Calculated properties

When Y4FeAs4O (R-3m) is calculated with r2SCAN+rVV10, the mass per unit volume is 6.19 g/cm³, the decomposition energy ΔEd (compound minus competing phases) is 356 meV atom⁻¹, the cohesive energy of the solid is 5.28 eV atom⁻¹ and the Fermi-level density of states is 0.28 per eV per atom.

We ran r²SCAN on Ca2C (C2/m) (no spin) and found that its mass per unit volume is 1.95 g/cm³, its cohesive energy of the solid is 4.02 eV atom⁻¹ and its Fermi-level density of states is 0.544 per eV per atom.

We ran r2SCAN+U+rVV10 on CoCrF7 (C2/m) and found that its mass per unit volume is 3.83 g/cm³ and its decomposition energy ΔEd (compound minus competing phases) is 34 meV atom⁻¹.

We ran r²SCAN on GeIrO4 (Cmmm) and found that its mass per unit volume is 9.12 g/cm³, its decomposition energy ΔEd (compound minus competing phases) is 7 meV atom⁻¹, its cohesive energy of the solid is 5.10 eV atom⁻¹ and its Fermi-level density of states is 0.23 per eV per atom.

We ran r²SCAN on Sr3SnS5 (Pbcn) (no spin) and found that its mass per unit volume is 3.72 g/cm³ and its cohesive energy of the solid is 4.35 eV atom⁻¹.

We ran r²SCAN on Mn2PtAl (I-4m2) and found that its mass per unit volume is 9.61 g/cm³, its decomposition energy ΔEd (compound minus competing phases) is 4 meV atom⁻¹, its cohesive energy of the solid is 4.56 eV atom⁻¹ and its Fermi-level density of states is 0.44 per eV per atom.

We ran r²SCAN on ZnO (P6_3/mmc) and found that its mass per unit volume is 6.86 g/cm³, its decomposition energy ΔEd (compound minus competing phases) is 194 meV atom⁻¹ and its cohesive energy of the solid is 3.57 eV atom⁻¹. Experimentally, ZnO (P63mc) has a density of 5.66 g/cm³ (300 K) and a cohesive energy of 3.78 eV per atom (printed per chemical bond, four bonds per atom pair).

When YHfGe2N5 (Cmme) is calculated with r²SCAN, the mass per unit volume is 7.02 g/cm³, the decomposition energy ΔEd (compound minus competing phases) is 241 meV atom⁻¹ and the cohesive energy of the solid is 5.46 eV atom⁻¹.